First-principles data

With DFT-PBE, we obtain for HfTi2VO8 (No. 65) (-0.8% biaxial strain in the (010) plane) (remark: doubtful: the average over energy may be far from the value at the Fermi level itself, and can even change the other way) a mean density of states in a window of roughly ±0.4 eV centred on EF of 0.262 states/eV per atom and a DOS spin polarization near EF of 93.97 %.
With SevenNet-0 (machine-learned potential), we obtain for WMo7N8 (P2/m) a wavenumber of the lowest-lying optical phonon at the Brillouin zone centre (negative if imaginary) of -100.5 cm^-1.
With DFT-PBEsol, we obtain for a nanosheet of NaSbSeTe (+1.2% uniaxial strain along a shortest lattice vector) an electron affinity of 4.36 eV.
Calculations on ordered Sc0.25In0.75N (No. 221) (-4.5% biaxial strain in the (001) plane, other dimensions held) with PBE+D2 yield a calculated energy band gap of 0.71 eV.
Calculations on YTaCu2Si4 (P4mm) with DFT (LDA) yield a mean density of states in a window of roughly ±0.2 eV centred on EF of 0.281 states/eV per atom.
With DFT-PBEsol, we obtain for Mn5PtNi4 (No. 123) a cell volume per atom of 12.3 A^3/atom.
With DFT-PBE, we obtain for SnGeSi2Te8 (P3) a mean density of states in a window of roughly ±0.4 eV centred on EF of 0.773 states/eV per atom.
With DFT-PBE, we obtain for ordered SnS1.25Se0.75 (No. 8) an enthalpy of formation of -0.31 eV atom⁻¹.